Simulation summary

crystal	system	theory	remark	result
O-vacancy defect in amorphous Ga2O3	180-atom cell, configuration 8	HSE06 + transition-state theory with r2SCAN prefactors	a learned potential made the glass; not checked against measurements	activation energy Ea for diffusion of the defect with charge +2 between 100 and 400 °C 1.32 eV; log10 D0 (cm²/s), q = +2, 100–400 °C -2.2
H at an interstitial site in amorphous InGaZnO4 formed by cooling at 3 K/ps	168-atom cell, configuration 2	r2SCAN + transition-state theory	a learned potential made the glass; the activation energy is too high, to judge by measurements	activation energy Ea for diffusion of the defect with charge +1 between 100 and 400 °C 1.27 eV; log10 D0 (cm²/s), q = +1, 100–400 °C -0.9
oxygen vacancy in amorphous In–Ga–Zn–O (In:Ga:Zn = 2:1:1)	171-atom cell, configuration 6	HSE06 + transition-state theory with r2SCAN prefactors	a learned potential made the glass; not checked against measurements	activation energy Ea for diffusion of the defect with charge +2 between 100 and 400 °C 1.09 eV; log10 D0 (cm²/s), q = +2, 100–400 °C -2.7
interstitial H in non-crystalline In-Ga oxide of metal ratio In:Ga = 1:5	180-atom cell, configuration 6	HSE06 (relaxed in HSE06) + transition-state theory with r2SCAN prefactors	a learned potential made the glass; the activation energy is too high, to judge by measurements	activation energy Ea for diffusion of the defect with charge +1 between 100 and 400 °C 1.54 eV; log10 D0 (cm²/s), q = +1, 100–400 °C -1.2